First-principles data

Compound; Space group; Functional; E_f [eV atom⁻¹]
LiYTeS; R3m; r²SCAN+rVV10; -1.8